First-principles data

An O atom (bonded to 2 Ga and 1 Zn; 2.89 Å from the defect) at an O vacancy holding one H (charge +1; as H on metal; the missing O was bonded to 3 Ga; nearest metals Ga at 1.8 Å, Ga at 1.9 Å, Ga at 2.9 Å, Ga at 3.5 Å and Zn at 3.5 Å) in non-crystalline Ga-Zn oxide of metal composition Ga:Zn = 2:1 was studied in HSE06 on r2SCAN geometries (remark: such values missed their lab check; a learned potential made the glass), where its ¹⁷O quadrupolar coupling constant C_Q equals 5.38 MHz. Within DD-RSH-CAM, a beryllium dopant on a zinc site (BeZn) in zinc blende ZnS (space group F-43m, #216) is found to have a Be–S nearest-neighbour bond length for charge 0 of 2.15 Å and an off-center displacement of Be (charge state 0) of 0.01 Å. Within rev-vdW-DF2, the reaction SiHCl3* → SiCl3* + H* on Si-terminated MnP-type RhSi(011) (axes b < a < c) precovered with 3.8 PF3 per nm² (slab cell with a surface area of 1.58 nm²) (remark: this method missed its lab check on clean surfaces' barriers; it binds differently on the clean surface) is found to have a transition-state energy relative to that on the clean surface, both referenced to the gas phase of 0.39 eV. Within PBEsol ΔSCF on r2SCAN+rVV10 geometries, a Mg atom (bonded to 2 C, and to 3 O of the surface) of intact adsorbed Mg(EtCp)2 on hydroxylated alpha-phase Al2O3 (0001) with 15.3 × 10¹⁴ bridging OH groups per cm² (adsorbed at an areal density of 0.73/nm²) (remark: its lab check passed, but had no case like this; partly dissociated, with a bond stretched by over 18%; its calibration, in a metal, may not carry over) is found to have a Mg 2p3/2 binding energy (referenced to the vacuum level of the adsorbate-free surface, calibrated to one measured line) of 53.62 eV.